Simulation summary

r2SCAN+rVV10 predicts that an antiparallel bilayer of PtSe2 on HfS2 in AbC AcB stacking (sites lettered from the bottom, anions in capitals, strained to a common lattice) (remark: not checked against measurements) has an interlayer gap Δz between the interfacial atomic planes of 3.101 angstrom, a dipole potential step (upper vacuum relative to lower vacuum) of -25.1 mV, an interlayer shear mode frequency in the rigid-layer approximation of 14.5 1/cm, an interlayer breathing mode frequency in the rigid-layer approximation of 28.5 1/cm and an interlayer electron transfer (bottom to top) of 0.39 ×10¹² cm⁻².

r2SCAN+rVV10 gives a full inhibitor layer of HCOOH (bound by HCOOH → CHO2* + ½ H2) on bare Cu(111) (1.48 nm² cell, 6.7 molecules per nm²) an average oxygen–copper distance for the bonds that attach the adsorbate to the surface of 2.06 angstrom, a mean charge of a molecule's largest adsorbed fragment from Bader analysis of -0.64 e and a μ_cell(inhibited) − μ_cell(uninhibited), positive for the positive end outward of 0.84 e Å.

r2SCAN+SOC predicts that intermetallic Ca₃Tl₅ in Cmcm (r2SCAN structure, axes b < a < c) has a Fermi velocity averaged over the Fermi surface of 4.25 ×10⁵ m/s.

B2GP-PLYP-D3(BJ)//ωB97X-D3(BJ) predicts that the gas-phase dissociative ionization e⁻ + NHtBu → tBu⁺ + NH + 2 e⁻ (parent molecule: tert-butylaminyl radical) (remark: not checked against measurements) has a thermodynamic threshold energy at 0 K of 9.91 eV.

GGA-PBEsol gives polar orthorhombic (Pca21) ZrO2 with Ca on 3.12% of the cation sites and compensating vacancies on 1.56% of the O sites ((001) film at 0% biaxial strain, one quasi-random Zr31CaO63 cell) (remark: not checked against measurements) a unit-cell edge length a of 5.259 angstrom, a b-axis lattice parameter of 5.055 angstrom and a lattice constant c of 5.090 angstrom.

r2SCAN+rVV10 gives 2D SnTe (monolayer, SnS prototype) (at -2% strain along the armchair axis with the other axis held, in a form with the polar displacement turned along the zigzag axis, on the polar form's lattice) (remark: not checked against measurements) an energy referenced to the polar state of 0.65 meV per 4-atom cell.

RPBE//rev-vdW-DF2 predicts that the reaction Ni(iPr-dad)2* → Ni(CH3CH(CH3)NCHCHNC(CH3)CH3)(iPr-dad)* + H* on Ni/Si-terminated NiSi(111) precovered with 13.0 Si per nm² (1.54 nm² cell, iPr-dad: 1,4-diisopropyl-1,4-diazabutadiene) (remark: the search may have missed a lower arrangement of the layer; it binds differently on the clean surface; the clean surface's cell may differ in width) has an E_TS(covered) − E_TS(clean), both relative to the gas phase of 0.79 eV.

GGA-PBEsol predicts that the band of the antisymmetric Si-H stretch of SiH3 bonded to Sn (one mode per cell) at the reacting site after the step SiH4(g) → SiH3* + H* (at the two atoms of one dimer (bare Si and bare Sn)) on (2×1) reconstruction of clean Si(001) (2.4 nm² cell) (remark: not checked against measurements; the product may have lower forms) has an IR intensity per cell from the dynamic dipole normal to the surface of 0.1 km/mol.